First-principles data

Formula & Symmetry & Case & Method & Remark & E_form (EF at midgap) [eV] \\
\hline
Ba2TiSnO6 & Fm-3m & F on O's site, in the growth that favours it most & r²SCAN with HSE06 band edges & further charges may be stable & 0.02 \\
CdSc2Se4 & Fd-3m & Li on Cd's site, in the growth that favours it most & r²SCAN+rVV10 with HSE06 band edges & - & 0.27 \\